DFT results

- NiPt8(0 0 1) surface [I4/mmm, #139], 7.7 Å thick film: r²SCAN+rVV10 net moment 0.28 μB/atom
- Al3CuPd4 [P4/mmm, #123], neutral aluminum vacancy (14-fold site), vs. pure elements, 32 atoms/cell: DFT-r2SCAN defect formation energy 2.11 eV
- Zn2SeTe [Cm]: DFT-PBEsol transverse speed of sound in a polycrystal 2.164 km/s, elastic Debye temperature 246.0 K
- Be2P2Sr(1 0 1) surface [I4/mmm, #139], 10.5 Å thick film: DFT-PBEsol electron affinity 4.12 eV
- Mo2Ta3W(1 1 0) surface [P4/mmm, #123], 6.8 Å thick film: DFT-PBEsol surface energy 3.14 J/m2
- AlAuLa(1 0 0) surface [Imm2, #44], 9.2 Å thick film: DFT-r2SCAN density of states within about 0.2 eV of the Fermi level 0.817 states/eV per atom
- Cr2Fe [Fmmm, #69]: MACE-MPA-0 (machine-learned potential) volume 11.6 Å³/atom
- P3Ti4 [I-43d, #220], neutral nitrogen in an interstitial position, 28-atom supercell: r²SCAN+rVV10 density of states within about 0.4 eV of the Fermi level 0.605 states/eV per atom
- GaHf2In4 [P4/mbm, #127], neutral gallium vacancy, 28-atom supercell: DFT-r2SCAN mean outward shift of the defect site's first shell of neighbours -0.045 Å, largest shift of a host atom 0.095 Å
- Sc3Pt2Ag3 [P-62m]: DFT-HSE06 volume 19.1 Å³/atom
- IrNi2Rh(1 0 0) surface [I-4m2, #119], 5.4 Å thick film: DFT-HSE06 work function 5.17 eV
- Al3Ga2N5 [Imm2, #44]: DFT-r2SCAN energy of formation -1.27 eV/atom
- chalcopyrite zinc germanium diarsenide: vdW-DF3-opt2 energy of formation -0.13 eV/atom; vs experimental value: formation enthalpy = -73.2 kJ/mol
- V5S8 [C2/m], Hf substituting for V (site 1 of 3), 1 in 10: r²SCAN+D3(BJ) net spin moment of the cell 17 μB, largest spin moment on one atom 1.976 μB
- AgCa2Ga3Pt4 [P-4m2, #115], neutral platinum vacancy (site 1 of 3), vs. pure elements, 30 atoms/cell: BLYP (remark: doubtful: it includes the strain energy of another functional's geometry) defect formation energy 1.05 eV
- MgNa2Se4Zr [P2/m, #10], neutral sodium on the zirconium site, vs. pure elements, 32 atoms/cell: DFT-PBEsol defect formation energy 4.60 eV
- Ir4Ni5 [I4/mmm], neutral Ni vacancy (next to 8 Ir and 4 Ni), 27-atom cell, Ni-rich: DFT-HSE06 (remark: doubtful: it includes the strain energy of another functional's geometry) defect formation energy 1.33 eV
- YIr2P2 [P4/nmm], (100) surface, 4.1 Å film: DFT-HSE06 (remark: doubtful: it includes the strain energy of another functional's geometry) surface energy 1.54 J/m2
- NTi3Zn [R-3m, #166]: PET-MAD-S 1.6 (machine-learned potential) volume 13.6 Å³/atom
- Sn2SiGeO8 [I-4m2]: DFT-HSE06 volume 10.9 Å³/atom
- GeSn [P-4m2, #115], silicon atom occupying a tin lattice site (site 1 of 2), on 1 of 16 sublattice sites: DFT-PBEsol substitution energy 0.16 eV
- Ge5Si [P31m], P substituting for Si, 1 in 6: PET-MAD-S 1.6 (machine-learned potential) substitution energy 0.27 eV
- As2Ga3P [C222_1, #20], neutral arsenic on the gallium site (next to 2 As and 2 P), 24-atom supercell: DFT-HSE06 theoretical gap between filled and empty levels 0.132 eV
- D019 InNi3, cadmium atom occupying an indium lattice site, on 1 of 6 sublattice sites: DFT-r2SCAN lattice constant a 5.290 Å, lattice constant c 4.180 Å, mean distance from the doped site to its 12 nearest neighbours 2.650 Å, change in volume per atom 0.008 %
- Ba3Au4 [Immm], (010) surface, 11.7 Å film: MACE-MPA-0 (machine-learned potential) surface energy 0.43 J/m2
- SrZn3 [C2/m]: DFT-r2SCAN lattice constant a 9.805 Å, lattice constant b 5.652 Å, lattice constant c 9.350 Å, density 5.825 g/cm³, mean distance to the nearest neighbour 2.810 Å, β of the conventional cell 110.5 °
- Ge2MgSrZn [I-4m2, #119]: DFT (LDA) (remark: doubtful: it includes the strain energy of another functional's geometry) energy of formation -0.45 eV/atom
- Mg3Ag2Ga4Al2 [P-3m1]: r²SCAN+D4 (remark: doubtful: it includes the strain energy of another functional's geometry) energy of formation -0.08 eV/atom
- Ba3O9PbZr2 [P-3m1, #164], bismuth atom occupying a zirconium lattice site, on 1 of 6 sublattice sites: DFT-r2SCAN lattice constant a 6.009 Å, lattice constant c 7.361 Å, mean distance from the doped site to its 6 nearest neighbours 2.171 Å, change in volume per atom 1.466 %
- LaRuSi2 [P21/m], (010) surface, 6.1 Å film: DFT-HSE06 density of states within about 0.2 eV of the Fermi level 0.299 states/eV per atom
- MoTa7 [R-3m, #166]: EAM (force field) bulk modulus 200 GPa
- θ-Al2Cu [I4/mcm, #140], cadmium atom occupying a copper lattice site, 6.25% Cd doping: DFT-PBEsol density of states within about 0.4 eV of the Fermi level 0.344 states/eV per atom